Within PBE+D3(BJ), ordered Sn0.5Ge0.5S2 [I4_1/a] is found to have an a of 5.130 Å and a c lattice constant of 21.71 Å. Within PBE+D3(BJ), Bi substituting for Sn in SnHfS4 [P-3m1] (substituted fraction x = 1/4) is found to have an a of 3.660 Å, a c lattice constant of 11.65 Å, a ⟨d⟩ from the doped site to its 6 NNs of 2.698 Å and a relative change in mean atomic volume of 1.826 %. Measurements on VO2 (P42/mnm) find a = 4.55, c = 2.86 Å (R) and a density of 4.65 g/cm³ (tetragonal, theoretical density). rutile VO2 was studied in PBEsol, where its a equals 4.540 Å, its c lattice constant equals 2.807 Å, its ρ equals 4.763 g cm⁻³, its average nearest-neighbor distance equals 1.907 Å and its smallest interatomic separation equals 1.907 Å. Within rev-vdW-DF2, Bi substituting for Te (next to 3 Nb) in WNbTe4 [P-6m2] (substituted fraction x = 1/16) is found to have an a of 3.559 Å, a c lattice constant of 14.24 Å, a ⟨d⟩ from the doped site to its 3 NNs of 3.008 Å and a relative change in mean atomic volume of 0.122 %. In experiments on SiC (6H, P63mc), the density is 3.22 g/cm³ (ceramic, hot pressed, 92% 6H with minor other polytypes, minimal porosity). Within PBEsol, SiC [Cm] is found to have an a of 10.81 Å, a lattice constant b of 2.903 Å, a c lattice constant of 5.597 Å, a ρ of 3.086 g cm⁻³, an average nearest-neighbor distance of 1.722 Å and an interaxial angle β in the conventional cell of 100.7 °. Within PBE, a (10-10) film of ZnO (about 14 Å thick) is found to have an a of 3.280 Å, a lattice constant b of 5.294 Å, an average nearest-neighbor distance of 1.952 Å and a vertical height h between the lowest and highest atoms of 12.28 Å. Mo2WNbSe8 [Pmm2] was studied in r2SCAN+D3(BJ), where its a equals 3.343 Å, its lattice constant b equals 12.90 Å and its c lattice constant equals 5.788 Å. Within LDA, Pb3Sn2Si3 [P3m1] is found to have an a of 4.358 Å and a c lattice constant of 14.47 Å. Vanadium substituting for Hf (site 2 of 3) in ZrHf3S7Se [P1] (substituted fraction x = 1/6) was studied in PBE+D3(BJ), where its a equals 3.589 Å, its lattice constant b equals 6.216 Å, its c lattice constant equals 12.06 Å, its ⟨d⟩ from the doped site to its 6 NNs equals 2.430 Å and its relative change in mean atomic volume equals -2.968 %. Within PBEsol, ZnCuMg [Imma] is found to have an a of 4.994 Å, a lattice constant b of 5.040 Å and a c lattice constant of 7.023 Å. Within PBE, F substituting for O (next to 1 Fe and 2 Nb) in NbFeO4 [Cmmm] (substituted fraction x = 1/24) is found to have an a of 6.539 Å, a lattice constant b of 6.833 Å, a c lattice constant of 3.084 Å, a ⟨d⟩ from the doped site to its 3 NNs of 2.221 Å and a relative change in mean atomic volume of 1.240 %. Within r2SCAN, Hf substituting for Nb (next to 3 C) in Nb4CN [P2_1/m] (doped with 12.5% hafnium) is found to have an a of 4.973 Å, a lattice constant b of 3.141 Å, a c lattice constant of 10.85 Å, a ⟨d⟩ from the doped site to its 3 NNs of 2.251 Å and a relative change in mean atomic volume of 1.567 %. Ga substituting for Mg in MnMgBaO3 [C2] (substituted fraction x = 1/6) was studied in PBE, where its a equals 5.583 Å, its lattice constant b equals 10.91 Å, its c lattice constant equals 3.569 Å, its ⟨d⟩ from the doped site to its 5 NNs equals 2.035 Å and its relative change in mean atomic volume equals 0.628 %. Within r2SCAN, ordered Ga0.2Al0.8Sb [Imm2] is found to have an a of 4.370 Å, a lattice constant b of 21.83 Å, a c lattice constant of 6.169 Å, a ρ of 4.438 g cm⁻³, an average nearest-neighbor distance of 2.670 Å and a smallest interatomic separation of 2.661 Å. Ti substituting for Zr in Co7Zr4Ge6 [Im-3m] (substituted fraction x = 1/8) was studied in PBE, where its a equals 7.855 Å, its ⟨d⟩ from the doped site to its 12 NNs equals 2.760 Å and its relative change in mean atomic volume equals -1.008 %. Experiment gives NiCO3 (R-3c) a = 4.598, c = 14.723 Å (calcite type, 299 K, X-ray diffraction). Within PBEsol, calcite-type NiCO3 is found to have an a of 4.575 Å and a c lattice constant of 14.48 Å. Within LDA, ordered PbGe0.5Si0.5 [Pmm2] is found to have an a of 3.873 Å, a lattice constant b of 4.474 Å, a c lattice constant of 6.760 Å, a ρ of 7.302 g cm⁻³, an average nearest-neighbor distance of 2.542 Å and an average distance from Pb to its 4 nearest neighbors of 2.869 Å. B substituting for C in Si2CGe [R3m] (1 in 7) was studied in PBE, where its a equals 3.468 Å, its c lattice constant equals 17.96 Å, its ⟨d⟩ from the doped site to its 4 NNs equals 2.083 Å and its relative change in mean atomic volume equals 1.141 %. BaO2 [Pnma] was studied in r2SCAN, where its a equals 8.601 Å, its lattice constant b equals 5.366 Å and its c lattice constant equals 4.331 Å. In the lab, ZnSe (F-43m) shows a = 5.67 Å (cubic) and a density of 5.264 g/cm³ (cubic, single crystal, 300 K). Within PBEsol, zinc-blende ZnSe [F-43m] is found to have an a of 5.638 Å, a ρ of 5.350 g cm⁻³, an average nearest-neighbor distance of 2.441 Å and an average distance from Zn to its 4 nearest neighbors of 2.441 Å. Within PBEsol, AlGaO3 [Cm] is found to have an a of 12.07 Å, a lattice constant b of 2.983 Å, a c lattice constant of 5.723 Å, a ρ of 4.806 g cm⁻³, an average nearest-neighbor distance of 1.827 Å and an interaxial angle β in the conventional cell of 103.8 °. Se substituting for S in zinc-blende CdS [F-43m] (1 in 16) was studied in PBE, where its a equals 5.949 Å, its ⟨d⟩ from the doped site to its 4 NNs equals 2.662 Å and its relative change in mean atomic volume equals 0.844 %. Experimentally, FeBiO3 (R3c) has a = 5.579, c = 13.872 Å (rhombohedral, ceramic, traces of Bi2Fe4O9, XRD Rietveld refinement). Within PBE, rhombohedral FeBiO3 [R3c] is found to have an a of 5.619 Å and a c lattice constant of 14.02 Å. ordered InSb0.5As0.5 [P-4m2] (with +2% equibiaxial strain applied parallel to (001)) was studied in PBE, where its a equals 4.630 Å and its c lattice constant equals 6.265 Å.